Calculated properties

compound & system & method & remark & result \\
\hline
TiN (100), bare & reaction HfCl4 → HfCl3* + Cl* at a full inhibitor layer of butanal (bound by butanal → C4H7O* + ½ H2; 5.6 per nm²), less one molecule per cell,, simulation cell cross-section 1.78 nm² & r2SCAN+rVV10 & not checked against measurements; from a constrained structure, not a true saddle; other bonds change too; the top may be a constrained point on the way into the layer & energy of the transition state with respect to the separated reactants 0.16 eV; TS energy on the inhibited surface relative to that on the uninhibited surface, each at its best site 2.21 eV \\
amorphous HfO2 surface bearing 6.7 OH groups per nm² & reaction [C3H3N2]H* + Hf(NMe2)4 → [C3H3N2]Hf(NMe2)3* + HNMe2 (Hf(NMe2)4 = tetrakis(dimethylamido)hafnium) at a full inhibitor layer of imidazole (bound by imidazole + OH* → C3H3N2* + H2O; 3.3 per nm²), simulation cell cross-section 1.19 nm² & HSE06-D3(BJ)//r2SCAN+rVV10 & not checked against measurements; one patch of a glass that a learned potential made & energy of the transition state with respect to the separated reactants -0.96 eV; adsorbed-product state energy with respect to the isolated reactants -1.76 eV; overall energy change of reaction from isolated reactants to isolated products -1.23 eV \\
clean (110) facet of W & reaction [C5H14NSi]* + Al(iBu)3 → iBu* + [C5H14NSi]Al(iBu)2* (Al(iBu)3 = triisobutylaluminium) at a full inhibitor layer of (dimethylamino)trimethylsilane (bound by SiMe3(NMe2) → SiC5H14N* + ½ H2; 2.0 per nm²), simulation cell cross-section 1.48 nm² & r2SCAN+rVV10 & not checked against measurements & energy of the transition state with respect to the separated reactants 1.91 eV; surface reaction barrier starting from the adsorbed state 2.75 eV; adsorbed-product state energy with respect to the isolated reactants 0.57 eV \\
amorphous SiO2 with 4.1 OH per nm², carrying the product of O-H* + Mo(MeCp)(CO)2(NO) → O-Mo(CO)2(NO)* + MeCpH & reaction Mo(CO)2(NO)* + H2 → Mo(CO)(NO)(H2)* + CO, 1.45 nm² cell & HSE06-D3(BJ)//r2SCAN+rVV10 & not checked against measurements; one patch of a glass that a learned potential made; the saddle may be that of another motion; the slab has a lower form & surface reaction barrier starting from the adsorbed state 1.52 eV; energy of the transition state with respect to the separated reactants 1.21 eV \\
bare Cu(111) & reaction [C4H10O3P]* + HfI4 → I* + [C4H10O3P]HfI3* at a full inhibitor layer of butylphosphonic acid (bound by BuPO3H2 → PC4H10O3* + ½ H2; 5.4 per nm²), less one molecule per cell,, 1.48 nm² cell, gas at 10 Pa & transition-state theory on optB88-vdW//r2SCAN+rVV10 & not checked against measurements; a lower path may exist; from a constrained structure, not a true saddle; the reference layer relaxed to a lower form; the top may be a constrained point on the way into the layer; with estimated vibrations & log10 of the net rate per site in s⁻¹ at 150 °C, ignoring competing reactions -23.1; log10 of the net rate per site in s⁻¹ at 250 °C, ignoring competing reactions -18.9; log10 of the net rate per site in s⁻¹ at 350 °C, ignoring competing reactions -16.0 \\
bare Ru(0001) & HfCl4 adsorbed on a full inhibitor layer of (dimethylamino)dimethyl(3,3,3-trifluoropropyl)silane (bound by SiMe2(C2H4CF3)(NMe2) → SiC7H15NF3* + ½ H2; 1.9 per nm²), less one molecule per cell,, 1.57 nm² cell, gas at 10 Pa & transition-state theory on r2SCAN+rVV10 & not checked against measurements; with estimated vibrations & log10 of the fractional coverage of physisorbed or chemisorbed intact molecules in equilibrium with the gas at 250 °C, not counting reactions 0.0 \\